Computed values

formula; case; theory; remark; result
O_i near the a-La2O3/a-SiO2 interface; at a depth of 5.3 Å in amorphous La2O3 from interface 1, bonded to 3 La + 1 O for q = +2 and to 4 La for q = -2; HSE; one site in one model; "net spin moment (charge state +1) 1 μB; length of the O atom's shortest bond, to O (charge state +1) 1.459 Å; intrinsic atomic orbital (IAO) charge of the O atom (charge state +1) -0.40 e; largest Hirshfeld spin of one atom, on O (charge state +1) 0.47 μB"
β-Si3N4(0001) with 6.0 NH2 and 6.0 NH per nm²; "band of the N-H stretch of hydrogen-bonded NH2 bonded to Si (the higher in wavenumber of 2 such; one mode per cell) at the reacting site after the step N-HfCl(NH2)2* + NH3 → N-Hf(NH2)3* + HCl (earlier: HfCl4 binds at N-H and loses Cl as HCl, then NH3 replaces the grafted group's Cl with NH2, releasing HCl (twice)), 1.5 nm² cell"; GGA-PBEsol; the product may have lower forms; mean length of the stretching bonds 1.041 Å
surface reaction AlH(N(CH3)2)(ads) → AlH(ads) + N(CH3)2(ads) on NiAl(100) with Al termination; -; harmonic transition-state theory on optB88-vdW//rev-vdW-DF2; the same calculation in rev-vdW-DF2 missed its lab check on barriers; "log10 of the forward rate constant in s⁻¹ (200 °C) 6.4; log10 of the forward rate constant in s⁻¹ (300 °C) 7.6; log10 of the forward rate constant in s⁻¹ (400 °C) 8.5; log10 of the backward rate constant in s⁻¹ (300 °C, per site at unit coverages) 4.1"
amorphous oxide of In and Zn in the atomic ratio 1:5; "O atom (bonded to 4 Zn; 3.16 Å from the defect) at an O vacancy holding one H (charge -1; as H on metal; the missing O was bonded to 1 In and 3 Zn; nearest metals Zn at 1.6 Å, Zn at 1.9 Å, In at 2.1 Å, Zn at 2.5 Å and Zn at 3.1 Å)"; r²SCAN; "not checked against measurements; a learned potential made the glass; it may ionize in a larger cell; metals trap two of the electrons, and in HSE06 such forms are almost never as stable as charge +1; without the cell's charged background, about 0.2 eV higher per unit of positive charge; with the core hole its sign may differ"; "initial-state O 1s binding-energy shift (relative to its element's mean in the defect-free film) 0.01 eV; initial-state O 1s binding-energy shift (relative to the same atom without the defect) -0.01 eV"